{"compound": "Ge4Se3S", "space_group": "P-1", "system": "substitutional bismuth impurity at the sulfur site (BiS), ordered alloy", "method": "DD-RSH-CAM", "remark": "a charge may not be stable; a further charge may be stable; this method missed its lab check", "most positive thermodynamically stable charge state [e]": 1}
{"compound": "paratellurite (TeO2)", "system": "substitutional strontium impurity at the tellurium site (SrTe)", "method": "r2SCAN with HSE06 band edges", "remark": "a further charge may be stable; a charge may not be stable", "most positive thermodynamically stable charge state [e]": 0.00, "lowest charge state that is stable [e]": -2}
{"compound": "ζ-Nb2O5", "system": "substitutional boron impurity at the niobium site (BNb)", "method": "DD-RSH-CAM", "remark": "a further charge may be stable", "most positive thermodynamically stable charge state [e]": 3, "lowest charge state that is stable [e]": -2}
{"compound": "CdMg3Te4", "space_group": "P-43m", "system": "substitutional iron impurity at the cadmium site (FeCd), ordered alloy", "method": "r2SCAN+rVV10 with HSE06 band edges", "remark": "this method missed its lab check", "most positive thermodynamically stable charge state [e]": 1, "lowest charge state that is stable [e]": -1}